reaction Al(CH3)(Cp)* → Al(CH3)* + (Cp)* on Al/Sc-terminated Al3Sc(111) / harmonic transition-state theory on optB88-vdW//rev-vdW-DF2 (remark: the same calculation in rev-vdW-DF2 missed its lab check on barriers) / log10 of the forward rate constant in s⁻¹ at 200 °C 11.0 / log10 of the forward rate constant in s⁻¹ at 300 °C 11.4 / log10 of the forward rate constant in s⁻¹ at 400 °C 11.6 / common logarithm of the rate constant of the back reaction in s⁻¹ per site, at 300 °C and unit coverages 3.7
elementary step CF2* + * → CF* + F* on Co(0001) / harmonic transition-state theory on RPBE//rev-vdW-DF2 / log10 of the forward rate constant in s⁻¹ at 200 °C 10.0 / log10 of the forward rate constant in s⁻¹ at 300 °C 10.5 / log10 of the forward rate constant in s⁻¹ at 400 °C 10.8 / common logarithm of the rate constant of the back reaction in s⁻¹ per site, at 300 °C and unit coverages 0.8
reaction Rh(acac)(cod)* → Rh(cyclo[CH2CH2CHCHCH2CHCHCH])(acac)* + H* on Rh(111), acac: acetylacetonate, cod: 1,5-cyclooctadiene / harmonic transition-state theory on r²SCAN+rVV10//rev-vdW-DF2 (remark: the same calculation in rev-vdW-DF2 missed its lab check on barriers; the slab's lower magnetic state isn't used) / log10 of the forward rate constant in s⁻¹ at 200 °C 6.8 / log10 of the forward rate constant in s⁻¹ at 300 °C 7.8 / log10 of the forward rate constant in s⁻¹ at 400 °C 8.5 / common logarithm of the rate constant of the back reaction in s⁻¹ per site, at 300 °C and unit coverages 2.6 / log10 of the probability of reaction per surface impingement from the gas at 300 °C 0.0
the reaction CH3CH2CHC* → CH3CHCHC* + H* on N/Ti-terminated TiN(100) / harmonic transition-state theory on RPBE//rev-vdW-DF2 / log10 of the forward rate constant in s⁻¹ at 200 °C -2.4 / log10 of the forward rate constant in s⁻¹ at 300 °C 0.2 / log10 of the forward rate constant in s⁻¹ at 400 °C 2.0 / common logarithm of the rate constant of the back reaction in s⁻¹ per site, at 300 °C and unit coverages 9.0
reaction AlH(acac)* → Al(acac)* + H* on Al/Rh-terminated RhAl(110), acac: acetylacetonate / harmonic transition-state theory on r²SCAN+rVV10//rev-vdW-DF2 (remark: the same calculation in rev-vdW-DF2 missed its lab check on barriers; an earlier saddle may be higher) / log10 of the forward rate constant in s⁻¹ at 200 °C 13.0 / log10 of the forward rate constant in s⁻¹ at 300 °C 13.0 / log10 of the forward rate constant in s⁻¹ at 400 °C 13.1 / common logarithm of the rate constant of the back reaction in s⁻¹ per site, at 300 °C and unit coverages 12.8
the reaction Mo(NH2)F3* → MoF3* + NH2* on Mo/N-terminated β-Mo2N(001) / harmonic transition-state theory on RPBE//rev-vdW-DF2 / log10 of the forward rate constant in s⁻¹ at 200 °C 2.7 / log10 of the forward rate constant in s⁻¹ at 300 °C 4.6 / log10 of the forward rate constant in s⁻¹ at 400 °C 5.9 / common logarithm of the rate constant of the back reaction in s⁻¹ per site, at 300 °C and unit coverages 9.7
elementary step CCHCHCHCHC* + O* → CCHCHCCHC* + OH* on Ru(10-11) / harmonic transition-state theory on r²SCAN+rVV10//rev-vdW-DF2 (remark: the same calculation in rev-vdW-DF2 missed its lab check on barriers) / log₁₀(k_1/s⁻¹), forward step, per site with θ = 1 for each adsorbed reactant, T = 200 °C -1.3 / log₁₀(k_1/s⁻¹), forward step, per site with θ = 1 for each adsorbed reactant, T = 300 °C 1.3 / log₁₀(k_1/s⁻¹), forward step, per site with θ = 1 for each adsorbed reactant, T = 400 °C 3.1 / common logarithm of the rate constant of the back reaction in s⁻¹ per site, at 300 °C and unit coverages 1.7
the reaction CH2CHCH2* + O* → CH2CCH2* + OH* on Mo(321) / harmonic transition-state theory on rev-vdW-DF2 (remark: this method missed its lab check on barriers) / log₁₀(k_1/s⁻¹), forward step, per site with θ = 1 for each adsorbed reactant, T = 200 °C -2.7 / log₁₀(k_1/s⁻¹), forward step, per site with θ = 1 for each adsorbed reactant, T = 300 °C 0.0 / log₁₀(k_1/s⁻¹), forward step, per site with θ = 1 for each adsorbed reactant, T = 400 °C 1.8 / common logarithm of the rate constant of the back reaction in s⁻¹ per site, at 300 °C and unit coverages 4.9
SiCl2OCH(CH3)2* → CH3CH(CH3)O* + SiCl2* on the Si-terminated C49-TiSi2(021) surface (a < c < b) / harmonic transition-state theory on rev-vdW-DF2 (remark: this method missed its lab check on barriers) / log10 of the forward rate constant in s⁻¹ at 200 °C 8.2 / log10 of the forward rate constant in s⁻¹ at 300 °C 9.2 / log10 of the forward rate constant in s⁻¹ at 400 °C 9.8 / common logarithm of the rate constant of the back reaction in s⁻¹ per site, at 300 °C and unit coverages 5.0
Cl loss from TaCl5* to give TaCl4* and Cl* on the N-terminated (10-11) facet of epsilon-TaN / harmonic transition-state theory on r²SCAN+rVV10//rev-vdW-DF2 (remark: the same calculation in rev-vdW-DF2 missed its lab check on barriers; it probably has a faster way to split) / log10 of the forward rate constant in s⁻¹ at 200 °C 11.4 / log10 of the forward rate constant in s⁻¹ at 300 °C 11.4 / log10 of the forward rate constant in s⁻¹ at 400 °C 11.5 / common logarithm of the rate constant of the back reaction in s⁻¹ per site, at 300 °C and unit coverages -5.5 / log10 of the probability of reaction per surface impingement from the gas at 300 °C 0.0
dissociation of adsorbed CH3C(O)CHC(CH2)O into CH3CCHC(CH2)O* and O* on Al-terminated θ-CuAl2(001) / harmonic transition-state theory on RPBE//rev-vdW-DF2 / log10 of the forward rate constant in s⁻¹ at 200 °C 11.2 / log10 of the forward rate constant in s⁻¹ at 300 °C 11.5 / log10 of the forward rate constant in s⁻¹ at 400 °C 11.8 / common logarithm of the rate constant of the back reaction in s⁻¹ per site, at 300 °C and unit coverages 0.9
the reaction cyclo[C(CH)CCCHCH]* → CHC(C)CHCHC* on Si-terminated NiSi2(111) / harmonic transition-state theory on r²SCAN+rVV10//rev-vdW-DF2 (remark: the same calculation in rev-vdW-DF2 missed its lab check on barriers; the saddle has no imaginary mode on a rigid slab) / log10 of the forward rate constant in s⁻¹ at 200 °C -6.7 / log10 of the forward rate constant in s⁻¹ at 300 °C -3.2 / log10 of the forward rate constant in s⁻¹ at 400 °C -0.7
decomposition of the MoF adsorbate to Mo and F adatoms on silicon-terminated Mo5Si3(110) / harmonic transition-state theory on rev-vdW-DF2 (remark: this method missed its lab check on barriers) / log10 of the forward rate constant in s⁻¹ at 200 °C -2.7 / log10 of the forward rate constant in s⁻¹ at 300 °C -0.1 / log10 of the forward rate constant in s⁻¹ at 400 °C 1.8 / common logarithm of the rate constant of the back reaction in s⁻¹ per site, at 300 °C and unit coverages 7.6
elementary step NH3* + F* ⟶ NH2* + HF* on F-precovered Ir(111) at 13.6 F per nm², A = 1.03 nm² / harmonic transition-state theory on rev-vdW-DF2 (remark: this method missed its lab check on clean surfaces' barriers; only an estimate, as no saddle converged; may be too fast, as any rise to the separated fragments isn't counted) / log₁₀(k_1/s⁻¹), forward step, per site with θ = 1 for each adsorbed reactant, T = 200 °C 1.4 / log₁₀(k_1/s⁻¹), forward step, per site with θ = 1 for each adsorbed reactant, T = 300 °C 3.5 / log₁₀(k_1/s⁻¹), forward step, per site with θ = 1 for each adsorbed reactant, T = 400 °C 5.0
decomposition of chemisorbed or physisorbed IrI2 to surface-bound IrI and I on Al/Ir-terminated IrAl(110) / harmonic transition-state theory on r²SCAN+rVV10//rev-vdW-DF2 (remark: the same calculation in rev-vdW-DF2 missed its lab check on barriers) / log10 of the forward rate constant in s⁻¹ at 200 °C 4.8 / log10 of the forward rate constant in s⁻¹ at 300 °C 6.2 / log10 of the forward rate constant in s⁻¹ at 400 °C 7.1 / common logarithm of the rate constant of the back reaction in s⁻¹ per site, at 300 °C and unit coverages 10.6
C2H4* dissociation to 2 CH2* on the Al termination of Al3Ti(110) / harmonic transition-state theory on RPBE//rev-vdW-DF2 (remark: the reactant is unbound in this method, so this means little) / log10 of the forward rate constant in s⁻¹ at 200 °C 1.8 / log10 of the forward rate constant in s⁻¹ at 300 °C 3.9 / log10 of the forward rate constant in s⁻¹ at 400 °C 5.4
the reaction CH2C* → CH2* + C* on Ru/Si-terminated CsCl-type RuSi(110) / harmonic transition-state theory on RPBE//rev-vdW-DF2 / log10 of the forward rate constant in s⁻¹ at 200 °C -10.7 / log10 of the forward rate constant in s⁻¹ at 300 °C -6.5 / log10 of the forward rate constant in s⁻¹ at 400 °C -3.6 / common logarithm of the rate constant of the back reaction in s⁻¹ per site, at 300 °C and unit coverages 6.6
reaction Al(acac)* → Al* + acac* on Al/Co-terminated CoAl(110), acac: acetylacetonate / harmonic transition-state theory on r²SCAN+rVV10//rev-vdW-DF2 (remark: the same calculation in rev-vdW-DF2 missed its lab check on barriers; the slab's lower magnetic state isn't used) / log10 of the forward rate constant in s⁻¹ at 200 °C -7.5 / log10 of the forward rate constant in s⁻¹ at 300 °C -4.0 / log10 of the forward rate constant in s⁻¹ at 400 °C -1.6 / common logarithm of the rate constant of the back reaction in s⁻¹ per site, at 300 °C and unit coverages 4.5
surface reaction CoH(PF3)_ads → CoH_ads + PF3_ads at the Co/Si-terminated (100) surface of CoSi / harmonic transition-state theory on r²SCAN+rVV10//rev-vdW-DF2 (remark: the same calculation in rev-vdW-DF2 missed its lab check on barriers; the energy of spin polarization is rev-vdW-DF2's; no saddle, as the path falls straight to the products; the slab's lower magnetic state isn't used) / log10 of the forward rate constant in s⁻¹ at 200 °C 11.7 / log10 of the forward rate constant in s⁻¹ at 300 °C 11.8 / log10 of the forward rate constant in s⁻¹ at 400 °C 11.8 / common logarithm of the rate constant of the back reaction in s⁻¹ per site, at 300 °C and unit coverages 12.2
the reaction CH2NH* → CHNH* + H* on Si-terminated tetragonal WSi2(112) / harmonic transition-state theory on RPBE//rev-vdW-DF2 / log10 of the forward rate constant in s⁻¹ at 200 °C 2.1 / log10 of the forward rate constant in s⁻¹ at 300 °C 4.0 / log10 of the forward rate constant in s⁻¹ at 400 °C 5.3 / common logarithm of the rate constant of the back reaction in s⁻¹ per site, at 300 °C and unit coverages 5.2 / log10 of the probability of reaction per surface impingement from the gas at 300 °C -3.7
elementary step SiH2N(C(CH3)(NCH3))(CH3)* → SiH2* + Me-amd* on the (111) surface of copper, Me-amd: N,N'-dimethylacetamidinate / harmonic transition-state theory on RPBE//rev-vdW-DF2 / log10 of the forward rate constant in s⁻¹ at 200 °C 3.4 / log10 of the forward rate constant in s⁻¹ at 300 °C 5.0 / log10 of the forward rate constant in s⁻¹ at 400 °C 6.1 / common logarithm of the rate constant of the back reaction in s⁻¹ per site, at 300 °C and unit coverages 9.3
reaction Ni(PF3)4* → Ni(PF3)3* + PF3* on Al/Ni-terminated NiAl(110) precovered with 4.9 Al(CH3) per nm², A = 1.64 nm² / harmonic transition-state theory on rev-vdW-DF2 (remark: this method missed its lab check on clean surfaces' barriers; only an estimate, as no saddle converged) / log10 of the forward rate constant in s⁻¹ at 200 °C 4.2 / log10 of the forward rate constant in s⁻¹ at 300 °C 5.5 / log10 of the forward rate constant in s⁻¹ at 400 °C 6.5 / common logarithm of the rate constant of the back reaction in s⁻¹ per site, at 300 °C and unit coverages -2.6
PF3(ads) → PF2(ads) + F(ads) on Si-terminated CoSi2(111) / harmonic transition-state theory on rev-vdW-DF2 (remark: this method missed its lab check on barriers) / log10 of the forward rate constant in s⁻¹ at 200 °C 2.7 / log10 of the forward rate constant in s⁻¹ at 300 °C 4.4 / log10 of the forward rate constant in s⁻¹ at 400 °C 5.7 / common logarithm of the rate constant of the back reaction in s⁻¹ per site, at 300 °C and unit coverages 4.5 / log10 of the probability of reaction per surface impingement from the gas at 300 °C -2.5
surface reaction CCCC(ads) → CCC(ads) + C(ads) on Ni-terminated δ-Ni2Si(100) (indexed with b < a < c) / harmonic transition-state theory on optB88-vdW//rev-vdW-DF2 (remark: the same calculation in rev-vdW-DF2 missed its lab check on barriers) / log10 of the forward rate constant in s⁻¹ at 200 °C -8.8 / log10 of the forward rate constant in s⁻¹ at 300 °C -5.0 / log10 of the forward rate constant in s⁻¹ at 400 °C -2.4 / common logarithm of the rate constant of the back reaction in s⁻¹ per site, at 300 °C and unit coverages 3.4